DFT results

OH-terminated amorphous SiO2 (4.1 OH nm⁻²), etch step (*O)2Si(OH)2 + H3PO4(g) → (*O)Si(OH)2(OPO(OH)2) + *OH (H3PO4 breaking the Si-O back bond; once the site has reacted with 1 H2O), Si site with initial Si-O bond lengths of 1.61, 1.63, 1.63 and 1.63 Å, cleavage of the 1.63 Å bond, 1.45 nm² surface cell; transition-state theory on HSE06-D3(BJ)//r2SCAN+rVV10 (remark: r2SCAN+rVV10 missed its lab check on barriers; a higher saddle may lie on the way; one patch of a glass that a learned potential made; one site of one small amorphous model; the surface is metastable, as it has a lower form); log10 reaction rate (s⁻¹ per free site, from gas, 1 Torr, 600 °C): 0.4; log10 k (k in s⁻¹, reaction from the adsorbed state, 25 °C): -7.4; log10 k (k in s⁻¹, reaction from the adsorbed state, 250 °C): 1.1; log10 k (k in s⁻¹, reaction from the adsorbed state, 600 °C): 5.6